N2 interstitial in amorphous In-Ga oxide with a cation ratio of In:Ga = 1:5, defect charge 0, in molecular form as N2, without metal–nitrogen bonding / r2SCAN (remark: a learned potential made the glass) / N-N bond length 1.093 Å / highest harmonic wavenumber of the defect's atoms, with the host held 2396 cm-1 / mean Bader charge of that N -0.04 e
N2 interstitial in amorphous Ga-Zn oxide with a cation ratio of Ga:Zn = 1:1, charge 0, as an N2 molecule, with N bonded to no metal, and N bonded to Zn at 2.29 Å / r2SCAN (remark: a learned potential made the glass) / N-N bond length 1.094 Å / highest harmonic wavenumber of the defect's atoms, with the host held 2382 cm-1 / mean Bader charge of that N -0.04 e
an interstitial N2 molecule in amorphous In-Ga-Zn oxide (In:Ga:Zn = 2:1:2), charge 0, as an N2 molecule, with N bonded to In at 2.59 Å, and N bonded to no metal / r2SCAN (remark: a learned potential made the glass) / N-N bond length 1.095 Å / highest harmonic wavenumber of the defect's atoms, with the host held 2369 cm-1 / mean Bader charge of that N -0.05 e